{"formula": "tetragonal ordered Ga0.2Al0.8As0.4Sb0.6", "sg": "I-4m2", "case": "(001) plane strained biaxially by -1.5%", "xc": "hybrid DFT (HSE06)", "a [Å]": 4.161, "lattice parameter c [Å]": 30.28, "calculated density [g cm⁻³]": 4.389, "average nearest-neighbour interatomic distance [Å]": 2.560, "shortest bond length from As to its first coordination sphere [Å]": 2.490, "distance from As to its farthest first-shell neighbor [Å]": 2.499}
{"formula": "cubic perovskite BaNbO3", "sg": "Pm-3m", "case": "+0.5% biaxial strain in the (111) plane", "xc": "DFT (r2SCAN)", "a [Å]": 4.107, "calculated density [g cm⁻³]": 6.668, "average nearest-neighbour interatomic distance [Å]": 2.222, "shortest bond length from Nb to its first coordination sphere [Å]": 2.054, "distance from Nb to its farthest first-shell neighbor [Å]": 2.054, "ε_⊥ (normal to the (111) plane) [%]": -0.432, "lab value": "unstrained BaNbO3 (perovskite, Pm-3m): a = 4.085 Å (first of two samples, powder diffraction)"}
{"formula": "orthorhombic CHfTa2", "sg": "Cmmm", "case": "+1% [100] uniaxial strain", "xc": "DFT (r2SCAN)", "a [Å]": 4.841, "lattice constant b [Å]": 8.642, "lattice parameter c [Å]": 3.082, "calculated density [g cm⁻³]": 14.23, "average nearest-neighbour interatomic distance [Å]": 2.209, "shortest bond length from Ta to its first coordination sphere [Å]": 2.139}
{"formula": "Ga4B3N6P", "sg": "R3m", "xc": "DFT (r2SCAN)", "a [Å]": 3.038, "lattice parameter c [Å]": 52.29, "calculated density [g cm⁻³]": 5.080, "average nearest-neighbour interatomic distance [Å]": 1.736}
{"formula": "tetragonal C4CoFeMn2", "sg": "I-4", "case": "-2.4% [001] uniaxial strain", "xc": "DFT (PBEsol)", "a [Å]": 4.273, "lattice parameter c [Å]": 8.258, "calculated density [g cm⁻³]": 6.006, "average nearest-neighbour interatomic distance [Å]": 1.822, "shortest bond length from Fe to its first coordination sphere [Å]": 1.815, "distance from Fe to its farthest first-shell neighbor [Å]": 1.815}
{"formula": "trigonal GeSeZn", "sg": "P3m1", "xc": "DFT (r2SCAN)", "a [Å]": 3.716, "lattice parameter c [Å]": 4.911, "calculated density [g cm⁻³]": 6.136, "average nearest-neighbour interatomic distance [Å]": 2.656}
{"formula": "tetragonal ordered PbS0.4Se0.2Te0.4", "sg": "I4mm", "case": "(110) plane strained biaxially by +2%", "xc": "DFT (r2SCAN)", "a [Å]": 4.455, "lattice parameter c [Å]": 32.69, "calculated density [g cm⁻³]": 7.344, "average nearest-neighbour interatomic distance [Å]": 2.926, "shortest bond length from Te to its first coordination sphere [Å]": 3.088, "distance from Te to its farthest first-shell neighbor [Å]": 3.724}
{"formula": "trigonal GeSb4Se7", "sg": "P-3m1", "case": "at a pressure of 4 GPa", "xc": "r2SCAN+rVV10", "a [Å]": 3.949, "lattice parameter c [Å]": 21.57, "calculated density [g cm⁻³]": 6.341, "average nearest-neighbour interatomic distance [Å]": 2.775, "shortest bond length from Sb to its first coordination sphere [Å]": 2.759, "distance from Sb to its farthest first-shell neighbor [Å]": 2.945}